First-principles data

| Crystal | Space group | System | Theory | Remark | Result |
|---|---|---|---|---|---|
| α-Al2O3 | R-3c | Mg on Al's site, charge 0, spin 1/2, about C1 symmetry, nucleus: O with 4 Al at 1.88 to 2.04 Å, 2.46 Å from the atom with the most spin | HSE06 hybrid DFT | - | isotropic ¹⁷O hyperfine coupling a -22.6 MHz; axial ¹⁷O hyperfine coupling b (A∥ = a + 2b) -30.5 MHz; quadrupole coupling eQVzz/h of ¹⁷O -1.40 MHz; field-gradient asymmetry η 0.77; net spin on the atom (in its Voronoi cell) 0.177 electrons; net s spin on the atom (in its PAW sphere) 0.004 electrons |
| Si(GeH3)(SiH3)(OH)-SiH3/HF2⁻ etch reaction (SiGe cluster model, Si-Si bond breaking, aqueous) | - | associative attack at 1 molar etchant, with 3 more water molecules included explicitly | r2SCAN-D4/SMD//B3LYP-D4 | this method missed its lab check | Gibbs energy of the reactant complex relative to the separated reactants (25 °C) 14.1 kJ/mol; Gibbs energy of the first transition state relative to the separated reactants (Si-F forms and 2 H transfers, 25 °C) 45.3 kJ/mol; Gibbs energy of the first intermediate relative to the separated reactants (adduct, 25 °C) 32.5 kJ/mol; Gibbs energy of the second intermediate relative to the separated reactants (with the bond broken and a new group on the center, 25 °C) 59.6 kJ/mol; Gibbs energy of the third transition state relative to the separated reactants (2 H transfers, 25 °C) 62.7 kJ/mol; Gibbs energy of the product complex relative to the separated reactants (25 °C) -82.3 kJ/mol |
| first transition state for Ti–O bond cleavage in Ti(OH)3-OTi(OH)3 (TiO2 cluster model) by HF in water | - | 3 further explicit waters, etchant at 1 mol/L, a path on which the metal first binds the new group; at this point: Ti-F forms and H transfer | ωB97M-V/SMD//B3LYP-D4 | - | Ti-O Wiberg bond order (bond to the leaving group) 0.91; intrinsic atomic orbital charge on the central Ti 1.51 e; intrinsic atomic orbital charge on the leaving O -0.76 e; Ti-F Wiberg bond order (forming bond) 0.06 |
| second intermediate state on the reaction path for In–As bond rupture by HBr in water-solvated InCl2(H2O)-AsH2 (cluster model for InAs) | - | 3 further explicit waters, etchant at 1 mol/L, its parts already together, a path on which the metal first binds the new group; at this point: with the bond whole and a new group other than water on the metal | ωB97M-V/SMD//B3LYP-D4 | - | In-As Wiberg bond order (bond to the leaving group) 0.49; intrinsic atomic orbital charge on the central In 1.04 e; intrinsic atomic orbital charge on the leaving As 0.29 e; In-Br Wiberg bond order (new bond) 0.65 |
| amorphous phase of Cu20Si80 | - | melt-and-quench method | DFT (PBEsol) | not fully relaxed; a learned potential made the glass | typical distance from Cu to the nearest Cu 2.50 Å; typical distance from Cu to the nearest Si 2.35 Å; typical distance from Si to the nearest Si 2.34 Å |
| magnesium oxide | - | complex formed by an interstitial H atom and substitutional B on the Mg site, charge +2, Cs symmetry, local vibrational mode: the highest of 7, mainly a stretch of O-H | HSE06 at r2SCAN's lattice | - | harmonic wavenumber 3638 cm-1 |
| rutile cell of 16 TiO2 formula units in which germanium replaces 1 of the titanium atoms | - | stress-free, space group Fmmm | r2SCAN+rVV10 | not checked against measurements | effective coordination number of Ge 6; largest displacement of Ge from its ideal site 0.00 Å; largest displacement of O from its ideal site 0.05 Å |
| clean Ir(111) | - | C atom (bonded to H, 2 C and Hf; one of 5 alike) of intact adsorbed HfCp(NMe2)3, coverage 0.98 × 10¹⁴ cm⁻² | RPBE ΔSCF on r2SCAN+rVV10 geometries | not checked against measurements; the hole is probably overscreened in this small cell; a charge-transfer final state, so the main line may lie higher | core-level C 1s binding-energy shift (relative to C bonded to H, 2 C and Hf in gaseous HfCp(NMe2)3, after adding the adsorbate-free surface's work function) 0.53 eV |
| germanium (100)-(2×1) surface, dimer dangling bonds each saturated by one H | - | reaction Ge-H* + MoO2Cl2 → Ge-Cl* + MoHO2Cl (ligand's swap with surface hydrogen), A = 1.28 nm² per surface cell | transition-state theory on RPBE//r2SCAN+rVV10 | not checked against measurements; the products lie above the transition state | log10 of the rate of crossing the barrier in s⁻¹ (from the gas at 1 Torr, per free site, 100 °C) -17.8; log10 of the rate of crossing the barrier in s⁻¹ (from the gas at 1 Torr, per free site, 200 °C) -13.9; log10 of the rate of crossing the barrier in s⁻¹ (from the gas at 1 Torr, per free site, 300 °C) -11.3; log10 of the rate of crossing the barrier in s⁻¹ (from the gas at 1 Torr, per free site, 400 °C) -9.5 |
| two-atom system of uncharged Ca and Bi in free space | - | lowest-energy electronic solution found, vs. two non-interacting atoms | scalar-relativistic MP2 | not checked against measurements; lacks spin-orbit coupling, which matters here | interaction energy (1.1 Å apart) 139.4 eV; interaction energy (1.2 Å apart) 96.49 eV; interaction energy (1.3 Å apart) 67.14 eV; interaction energy (1.4 Å apart) 46.41 eV; interaction energy (1.5 Å apart) 32.16 eV; interaction energy (1.6 Å apart) 22.38 eV |
| polar orthorhombic ZrO2 whose cation sites are 3.12% Gd and 3.12% Ga, with 1.56% of the O sites vacant to compensate | - | stress-free, one Zr30GdGaO63 SQS, monodomain, 1 = long axis, 3 = polarization direction with fluorite as the nonpolar reference | DFT-LDA | not checked against measurements | elastic constant C44 72 GPa; elastic constant C55 72 GPa; elastic constant C66 112 GPa |
| hydroxylated (0001) slab of hexagonal La2O3 bearing 10.0 OH per square nanometer of surface | - | reaction O-H* + AlCl3 → O-AlCl2* + HCl (first ligand exchange), A = 1.20 nm² per surface cell | rev-vdW-DF2//r2SCAN+rVV10 | not checked against measurements | adsorption energy before reaction (negative if bound) -3.17 eV; reaction energy (from the separated reactants to the separated products) -2.23 eV; reaction energy (from the separated reactants to the adsorbed products, before desorption) -2.66 eV; desorption energy of the gaseous product 0.42 eV |